First-principles data

r²SCAN gives YMg₂Ga₂ in P4/mmm an E_f of -0.4 eV per atom.
r²SCAN+rVV10 gives Li2RhPb in F-43m an E_f of -0.3 eV per atom.
r²SCAN predicts that Sc2Au2Sn in P4/mbm has an E_f of -0.8 eV per atom.
r²SCANh predicts that YGa₁₅N₁₆ in P3m1 (nonmagnetic calculation) has an E_f of -0.7 eV per atom.
r²SCAN predicts that Mg₂₆MnO₂₇ in Fm3̄m has an E_f of -3.0 eV per atom.